With r2SCAN meta-GGA, we obtain for the F interstitial in zirconium carbide (ZrC) (Fm-3m) (other low-energy position, F in place of a host C pushed off-site, F neighbors Zr ×6 and C ×1, F offset 0.21 Å from the nearest regular C lattice site) a Bader charge of F of -0.88 e and a Bader volume of F of 10.8 Å³.

With r²SCAN on r²SCAN+rVV10 geometries, we obtain for a surface F atom (bonded to 2 Hf; 0.3 Å below the adsorbate-free surface's top heavy atom; one of 2 alike) beside intact adsorbed Si(OEt)4 on F-terminated m-HfO2(-111) (18.3 F nm⁻²) (surface coverage 0.76 nm⁻²) (remark: the surface is metastable, as it has a lower form; a bond of the surface opens) a Bader charge of F (ground state) of -0.75 e, a Bader charge of F (with the core hole, counting its charge) of 0.00 e and a range of the initial-state F 1s shifts over the like atoms (highest less lowest) of 0.09 eV.